First-principles data

Task: estimate the optB88-vdW//r²SCAN+rVV10 result for the reaction Ru(EtCp)(NC4H4) → C11H12NRu* + H* (by C-H scission; Ru(EtCp)(NC4H4) = (ethylcyclopentadienyl)(pyrrolyl)ruthenium) at a full inhibitor layer of (dimethylamino)trimethylsilane (bound by SiMe3(NMe2) → SiC5H14N* + ½ H2; 1.9 per nm²) on bare Ru(0001) (1.57 nm² cell) (remark: not checked against measurements; the inhibitors move aside, over an unknown barrier).
Answer: reaction energy from the separated reactants to the adsorbed products -0.67 eV

Q: What does r²SCAN+rVV10 give for the reaction Si-H + H2S → Si-SH + H2 of one molecule with one Si-H bond in amorphous hydrogenated silicon carbonitride (a-SiCN:H) containing 39 at.% hydrogen (Si36N22C28H54 model) (at one 1.49 Å bond picked as typical, with the attacked Si bonded to H at 1.49, N at 1.73, N at 1.78 and C at 1.95 Å, and the leaving H to 1 Si) (remark: this method missed its lab check on reaction energies; the glass is a bond-switching model)?
A: The reaction energy E_rxn (w.r.t. the isolated molecule and bare glass, by-product outgassed, negative if downhill) is -0.08 eV.